Computed values

r²SCAN+rVV10 + harmonic transition-state theory on rescaled r²SCAN geometries and vibrations predicts that N hopping between interstitial positions in Cu (copper) [Fm-3m] (N$_2$ pressure of 1 bar, dilute limit assumed, compound phases excluded) (remark: the same calculation in r2SCAN missed its lab check on diffusivities) has a log10 permeability in atoms/(m·s) at 100 °C of -22.2, a log10 permeability in atoms/(m·s) at 400 °C of -3.8 and a log10 permeability in atoms/(m·s) at 800 °C of 4.7.

RPBE + harmonic transition-state theory on rescaled r²SCAN geometries and vibrations predicts that Ar hopping between interstitial positions in Al$_3$Sc (scandium trialuminide) [Pm-3m] (at rest Ar takes a site of Al and pushes that atom out, under 1 bar of Ar, as if the solution stayed dilute and no compound formed) (remark: not checked against measurements; the small cell strains the interstitial, raising its energy) has a log10 permeability in atoms/(m·s) at 100 °C of -115.2, a log10 permeability in atoms/(m·s) at 400 °C of -56.8 and a log10 permeability in atoms/(m·s) at 800 °C of -29.7.

RPBE + harmonic transition-state theory on rescaled r²SCAN geometries and vibrations predicts that Br hopping between interstitial positions in TiSi$_2$ (titanium disilicide) [Fddd] (resting state: Br_Si + kicked-out Si, ∥ [001] (fastest direction), cell setting a ≤ b ≤ c, HBr/H$_2$ atmosphere at 1 bar per gas, hypothetical dilute solution without compound formation) (remark: not checked against measurements; the small cell strains the saddle, raising its energy) has a log10 permeability in atoms/(m·s) at 100 °C of -76.3, a log10 permeability in atoms/(m·s) at 400 °C of -34.8 and a log10 permeability in atoms/(m·s) at 800 °C of -15.5.

PBEsol + harmonic transition-state theory on rescaled r²SCAN geometries and vibrations predicts that F hopping between interstitial positions in Ni$_2$Si (dinickel silicide) [Pnma] (fastest diffusion direction [010], 1 bar F$_2$, dilute limit assumed, compound formation neglected) (remark: not checked against measurements) has a log10 permeability in atoms/(m·s) at 100 °C of -4.9, a log10 permeability in atoms/(m·s) at 400 °C of 5.1 and a log10 permeability in atoms/(m·s) at 800 °C of 9.8.

PBEsol + harmonic transition-state theory on rescaled r²SCAN geometries and vibrations gives O migration by the interstitial mechanism in ScAl [Pm-3m] (under 1 bar of O2, as if the solution stayed dilute and no compound formed) (remark: not checked against measurements; beyond the dilute limit, so only a formal value) a log10 permeability in atoms/(m·s) at 100 °C of 52.7, a log10 permeability in atoms/(m·s) at 400 °C of 37.3 and a log10 permeability in atoms/(m·s) at 800 °C of 30.2.

PBEsol + harmonic transition-state theory on rescaled r²SCAN geometries and vibrations gives Cl hopping between interstitial positions in RuAl (ruthenium monoaluminide) [Pm-3m] (HCl/H$_2$ atmosphere at 1 bar per gas, treated as a dilute solid solution with no compound precipitation) (remark: not checked against measurements; the small cell strains the saddle, raising its energy) a log10 permeability in atoms/(m·s) at 100 °C of -74.3, a log10 permeability in atoms/(m·s) at 400 °C of -33.5 and a log10 permeability in atoms/(m·s) at 800 °C of -14.5.

RPBE + harmonic transition-state theory on rescaled r²SCAN geometries and vibrations predicts that H hopping between interstitial positions in HfN (hafnium mononitride) [Fm-3m] (tunneling neglected, 1 bar H$_2$, assuming a dilute solution and no compound formation) (remark: not checked against measurements) has a log10 permeability in atoms/(m·s) at 100 °C of -20.6, a log10 permeability in atoms/(m·s) at 400 °C of -2.8 and a log10 permeability in atoms/(m·s) at 800 °C of 5.5.

r²SCAN + harmonic transition-state theory on rescaled RPBE geometries and vibrations predicts that C hopping between interstitial positions in Fe (elemental iron) [Im-3m] (ferromagnetic host, exposed to CH$_4$ and H$_2$ at 1 bar each, treated as a dilute solid solution with no compound precipitation) (remark: the same calculation in RPBE missed its lab check on diffusivities; this functional tends to overestimate metals' moments) has a log10 permeability in atoms/(m·s) at 100 °C of -5.1 and a log10 permeability in atoms/(m·s) at 400 °C of 9.6.

PBEsol + harmonic transition-state theory on rescaled r²SCAN geometries and vibrations gives B hopping between interstitial positions in TaN (tantalum mononitride) [P-6m2] (at rest B takes a site of N and pushes that atom out, in the fastest direction, within the (001) plane, under 1 bar each of B2H6 and H2, as if the solution stayed dilute and no compound formed) (remark: not checked against measurements; reaching this path from the most stable site may cost more) a log10 permeability in atoms/(m·s) at 100 °C of -47.7, a log10 permeability in atoms/(m·s) at 400 °C of -14.1 and a log10 permeability in atoms/(m·s) at 800 °C of 1.5.

RPBE + harmonic transition-state theory on rescaled r²SCAN geometries and vibrations gives Cl hopping between interstitial positions in TiN (titanium mononitride) [Fm-3m] (at rest Cl takes a site of N and pushes that atom out, under 1 bar of Cl2, as if the solution stayed dilute and no compound formed) (remark: not checked against measurements; the small cell strains the interstitial, raising its energy; the small cell strains the saddle, raising its energy) a log10 permeability in atoms/(m·s) at 100 °C of -128.8, a log10 permeability in atoms/(m·s) at 400 °C of -63.6 and a log10 permeability in atoms/(m·s) at 800 °C of -33.4.

r²SCAN+rVV10 + harmonic transition-state theory on rescaled r²SCAN geometries and vibrations gives C hopping between interstitial positions in Mo (molybdenum) [Im-3m] (CH$_4$/H$_2$ atmosphere at 1 bar per gas, treated as a dilute solid solution with no compound precipitation) (remark: the same calculation in r2SCAN missed its lab check on diffusivities) a log10 permeability in atoms/(m·s) at 100 °C of -21.2, a log10 permeability in atoms/(m·s) at 400 °C of 0.7 and a log10 permeability in atoms/(m·s) at 800 °C of 11.0.

r²SCAN+rVV10 + harmonic transition-state theory on rescaled r²SCAN geometries and vibrations gives O hopping between interstitial positions in CoAl (cobalt monoaluminide) [Pm-3m] (H$_2$O/H$_2$ atmosphere at 1 bar per gas, treated as a dilute solid solution with no compound precipitation) (remark: not checked against measurements; run without spin, though r2SCAN would give the crystal moments; the barrier differs much at the rougher settings that chose the path) a log10 permeability in atoms/(m·s) at 100 °C of -17.9, a log10 permeability in atoms/(m·s) at 400 °C of -0.9 and a log10 permeability in atoms/(m·s) at 800 °C of 7.1.